First-principles data

a mean-field microkinetic model on r²SCAN+rVV10//rev-vdW-DF2 (worse than guessing on published processes) predicts that Mo thermal ALD on Mo(110) with MoOCl4 as the precursor and Al(CH3)3 as the co-reactant (doses: 10 Pa for 2 s then 100 Pa for 10 s, with 5 s purges) (remark: this model missed its lab check; saturation is unsure, as dense layers rebuild the surface; no growth of Mo, with solid C favoured; that may be false, as this functional puts deposition too far uphill) has a net areal density of Mo atoms added per cycle at 100 °C of 0.00 atoms/nm².